DFT results

compound	symmetry	functional	unscreened plasma energy of free electrons [eV]	least unscreened plasma energy over polarisations [eV]	lowest plasmon [eV]	plasmonic quality −ε1/ε2 at 633 nm	sunlight absorbed by an opaque piece [%]	daylight through a 10 nm film [%]
YMgZn11	C2/m	DFT (r2SCAN)	5.49	4.73	12.26	0.16	30	10
tetragonal Al2GaZn	P4/mmm	DFT (r2SCAN)	11.83	11.44	14.73	1.2	10	7